Computed values

* monoclinic gallia, Si–Ti defect pair (SiGa–TiGa), charge +1, spin 1/2, on the Ga site with 4 O at a mean 1.84 Å and the Ga site with 6 O at a mean 2.00 Å, about Cs symmetry, nucleus: O with 1 Si at 1.65 Å and 1 Ti at 2.08 Å, 2.08 Å from the atom with the most spin: HSE06 hybrid DFT ¹⁷O HFC principal value Aii (lowest in magnitude) 1.57 MHz, ¹⁷O principal hyperfine coupling constant (middle by magnitude) 2.48 MHz, largest-magnitude principal value of the ¹⁷O hyperfine tensor 2.68 MHz, core correction A1c to the ¹⁷O Fermi-contact hyperfine coupling -0.80 MHz
* 4H-silicon carbide, substitutional vanadium on the Si site paired with a H interstitial defect, 4H polytype, charge -1, nearly C3v symmetry, local vibrational mode: the 2nd highest of 3: PBEsol at r2SCAN's lattice vibrational frequency in the harmonic approximation 1221 cm^-1
* reaction Al(C2H5)3* → Al(C2H5)2* + C2H5* on Al-terminated RuAl(100) precovered with 1.9 chd per nm², 1.61 nm² cell, chd: 1,3-cyclohexadiene: optB88-vdW//rev-vdW-DF2 (remark: the same calculation in rev-vdW-DF2 missed its lab check on clean surfaces' barriers; the barrier may be too high, as the path starts above the reactants' lowest state; the clean surface's cell may differ in width) transition-state destabilisation relative to the clean surface, both energies referenced to the gas (positive = less stable) 0.06 eV
* H interstitial in an amorphous In-Ga mixed oxide (In:Ga = 1:2 by moles of metal), average over sites: HSE06 + transition-state theory with r2SCAN prefactors (remark: a learned potential made the glass; not checked against measurements; in r2SCAN it would probably ionise first at some sites; leaves out hops that are too fast for the theory, which lowers the mean) base-10 logarithm of the transition-state-theory rate (per second) of the lowest-barrier H hop between metal neighbors, q = -1, 100 °C 0.8
* the gas-phase dissociative ionization e⁻ + Hf(OMe)4(NMe3) → Hf(OMe)4 + NMe3⁺ + 2 e⁻: ωB97M-V//ωB97X-D3(BJ) (remark: not checked against measurements) thermochemical onset at 0 K 8.53 eV
* amorphous indium-gallium oxide (2:1 In:Ga), O atom (bonded to 2 In and 1 Ga at 1.87 to 2.14 Å) (the lower in coupling of 2 such), sample 8, generated by quenching, no defect introduced: LAK on r2SCAN geometries (remark: such values missed their lab check; a learned potential made the glass) electric quadrupole coupling constant C_Q of the O-17 nucleus 3.19 MHz
* (101)-oriented α-cristobalite SiO₂ with a single-silanol surface concentration of 4.9 × 10¹⁴ cm⁻², surface O atom (bonded to Si, and to La of the adsorbate; level with the adsorbate-free surface's top heavy atom) beside the adsorbed product of the step O-La(C5H5)2* + O3 → O-La(C5H5)(C5H5O3)* (earlier: LaCp3 binds at O-H and loses Cp as CpH), at a coverage of 0.61/nm²: r2SCAN+rVV10 (remark: the product may have lower forms) length of the O–Si bond 1.58 Å, substrate–adsorbate bond distance d(O–La) 2.23 Å
* Pca2₁ ZrO₂ with 12.5% Ti on the cation sites, (001) layer under equibiaxial strain of -2%, one Zr₂₈Ti₄O₆₄ special quasi-random cell, domain-wall-free polarization reversal through the tetragonal phase: DFT-LDA (remark: the same calculation in r2SCAN+rVV10 missed its lab check; real films switch at far lower fields) intrinsic switching field from the maximum slope of the energy path, forward 9.1 MV/cm, intrinsic Ec from the steepest slope of the path (backward) 11.9 MV/cm
* amorphous indium-zinc oxide (5:1 In:Zn), In atom (bonded to 6 O and 1 H; to 6 O without the defect; 1.91 Å from the defect) at an O vacancy with one H 2.3 Å away (charge -1; as H on metal; the missing O was bonded to 1 In and 2 Zn; the metals nearest to the vacant site are Zn at 1.5 Å, Zn at 1.6 Å, In at 1.8 Å, In at 3.0 Å and In at 3.7 Å): r2SCAN meta-GGA (remark: not checked against measurements; a learned potential made the glass; it may ionize in a larger cell; metals trap two of the electrons, and in HSE06 such forms are almost never as stable as charge +1; without the cell's charged background, about 0.2 eV higher per unit of positive charge; with the core hole its sign may differ) initial-state chemical shift of the In 1s binding energy from its mean in the defect-free film 0.01 eV, In 1s BE shift (initial state only, same atom, defective minus pristine) -0.16 eV
* a single W adatom on two layers of pseudomorphic Ti on Ta(110): transition-state theory on PBEsol (remark: not checked against measurements; a lower route may have been missed; the program warned about an electronic state; the added element's arrangement is assumed) single-path hopping rate in the most favorable direction at 25 °C 26000 s⁻¹, single-path hopping rate in the most favorable direction at 100 °C 1.1e+06 s⁻¹, single-path hopping rate in the most favorable direction at 250 °C 8.5e+07 s⁻¹, single-path hopping rate in the most favorable direction at 400 °C 9.4e+08 s⁻¹
* reaction Ti(N(CH3)2)3(Cp)* + H* → Ti(N(CH3)2)2(Cp)* + HN(CH3)2* on Si/Ti-terminated C54-TiSi2(131) (axes a < b < c): harmonic transition-state theory on r2SCAN+rVV10//rev-vdW-DF2 (remark: the same calculation in rev-vdW-DF2 missed its lab check on barriers; an adsorbate's ring lies on the surface, and has nearly left its metal; only an estimate, as no saddle converged) log10 of the forward rate constant in site⁻¹ s⁻¹ at 200 °C and unit coverages 2.5, log10 of the forward rate constant in site⁻¹ s⁻¹ at 300 °C and unit coverages 4.3, log10 of the forward rate constant in site⁻¹ s⁻¹ at 400 °C and unit coverages 5.5
* gas-phase ion-pair formation e⁻ + W(CO)4(NMe3) → W(CO)3(NMe3)⁻ + CO⁺ + e⁻: B2GP-PLYP-D3(BJ)//ωB97X-D3(BJ) (remark: not checked against measurements) thermochemical onset at 0 K 15.01 eV
* ordered Hf₀.₅Zr₀.₅O₂ in Pc, No. 7, La–Ta defect pair (LaZr–TaHf), polar orthorhombic phase, Hf and Zr in alternate (001) planes, charge -1, spin 1/2, about C1 symmetry, nucleus: Hf with 7 O at 2.05 to 2.26 Å, 3.83 Å from the atom with the most spin: PBEsol on HSE06 geometries Voronoi spin population of the atom 0.005 electrons
* the gas-phase reaction In(NMe2)3 + H2O → In(NMe2)2(OH) + HNMe2: transition-state theory on ωB97M(2)//PBE0-D3(BJ) (remark: not checked against measurements; the saddle lies below the separated products; the reactants first form a complex; the barrier from the reactants' complex may be much higher; at the collision or kT/h limit) log10 of the pseudo-first-order rate constant in s⁻¹ at 100 Pa of co-reactant and 200 °C 7.0
* amorphous InGaZnO₄ with a low mass density of 4.75 g cm⁻³, O atom (bonded to 2 In and 1 Ga; 3.85 Å from the defect) at two interstitial H from a split H2 (charge 0; as one H on metal and a hydroxyl; the metals nearest to either H are Zn at 1.9 Å, In at 1.9 Å, Ga at 2.4 Å, In at 2.5 Å and Zn at 3.2 Å): r2SCAN meta-GGA (remark: not checked against measurements; a learned potential made the glass; with the core hole its sign may differ) initial-state chemical shift of the O 1s binding energy from its mean in the defect-free film 0.14 eV, O 1s BE shift (initial state only, same atom, defective minus pristine) 0.28 eV
* platinum at the Σ5 (310)[001] symmetric tilt grain boundary in fcc rhodium, solute coverage of one atom per 0.91 nm²: r2SCAN meta-GGA (remark: not checked against measurements) FS segregation energy with the solute in its most stable site on either fracture surface, substitutional site in bulk Rh as zero (negative = bound) -0.36 eV